Simulation summary

| formula | system | method | remark | energy of the VBM above the Fermi level for the undoped host at the same hole concentration, assuming rigid bands [eV] | density of states at E_F with the host bands unperturbed and E_F shifted to give the same hole concentration [per eV per cm³] |
|---|---|---|---|---|---|
| BAs (F-43m) with Si on 3.12% of the As sites (1.1×10²¹ cm⁻³) | periodic array of neutral dopants, at the undoped r2SCAN lattice, no spin-orbit coupling | HSE06 on r2SCAN geometries | not checked against measurements | 0.385 | 4.7e+21 |
| C-substituted AlAs (F-43m, 3.12% C occupancy on the As site, 6.8×10²⁰ cm⁻³) | periodic array of neutral dopants, at the undoped r2SCAN lattice, no spin-orbit coupling | DFT-r2SCAN | not checked against measurements | 0.144 | 7e+21 |